atomic hydrogen on the aluminum/iridium-terminated IrAl(110) surface precovered with iodine at 4.9 atoms/nm², 1.02 nm² of surface per periodic cell | rev-vdW-DF2 | shortest bond from adsorbate H to surface Ir: 1.63 Å